First-principles data

Calculations on PbCdSTe(11-20) surface [R3m] (film thickness 8.4 Å) with PBEsol yield an electron affinity of 3.7 eV.
With PBEsol, we obtain for the indium sulfide In5S7 [C2/m] a lowest optical phonon at the zone centre (negative if imaginary) of 16.99 cm⁻¹.